formula	symmetry	method	result
ordered HfZn$_{0.5}$Cd$_{0.5}$	P4/mmm	DFT-r2SCAN	formation energy from the elements -0.09 eV per atom
B2GaAl2N5	I-4m2	DFT-r2SCAN	min. optical phonon freq. at Γ (imag. as negative) 166.0 cm-1; average electronic part of the relative permittivity 4.707; directionally averaged long-wavelength refractive index 2.170; optical anisotropy Δn (n$_e$ − n$_o$) 0.002
Cd4ZnSe2Te3	R3m	Stillinger-Weber (force field)	C44 22.39 GPa; Poisson's ratio (Hill) 0.289; longitudinal sound speed in the polycrystalline material 3.753 km/s; polycrystalline transverse sound velocity 2.044 km/s; Debye characteristic temperature from elastic data 217.8 K
SrPb$_2$Bi	P4/mmm	DFT-PBEsol	electronic density of states near the Fermi level (within about 0.2 eV) 0.563 states/eV per atom